First-principles data

According to r2SCAN+rVV10, a single Fe atom adsorbed on monolayer MoS2 has a shortest interatomic distance to S at the equilibrium adsorption site (lowest in energy) of 2.14 Å, a h_ad at the global-minimum site (zero at the clean surface's outermost atom) of 1.00 Å, a net atomic charge from Bader analysis at the most stable site of 0.72 e and an absolute Hirshfeld spin moment of the adatom at its most stable site of 2.39 μB.